Calculated properties

compound & system & theory & remark & result \\
\hline
Si(001)-(2×1):H & reaction H* + H* → H2(g) (recombinative desorption) at the two atoms of one dimer (Si-H and Si-H), surface supercell of 2.36 nm² & RPBE//r2SCAN+rVV10 & r2SCAN+rVV10 missed its lab check on barriers & E$_a$ 2.54 eV; reverse activation barrier measured from the adsorbed final state 0.67 eV \\
α-cristobalite SiO$_2$(101) with a surface Si-H density of 4.9 nm⁻² & reaction Si-H* + MoOCl4 → Si-Cl* + MoHOCl3, supercell area of 1.63 nm² & HSE06-D3(BJ)//r2SCAN+rVV10 & r2SCAN+rVV10 missed its lab check on barriers & E$_a$ from the adsorbed state 1.13 eV; transition-state energy relative to the separated reactants 0.44 eV \\